When Sc2SSe2 in Immm is calculated with r²SCAN, the electron effective mass m* is 0.46 m0.
When Ga5ScN6 in #156 is calculated with r²SCAN, the electron effective mass m* is 0.21 m0.
We ran rMS-RPBEl on Fr2S3 in #36 (remark: doubtful: it relaxed to a cell whose proportions differ from the given one's by over 8%) and found that its electron effective mass m* is 0.83 m0.
When LiSr2NSe in P4/mmm is calculated with r²SCAN-L, the electron effective mass m* is 0.24 m0.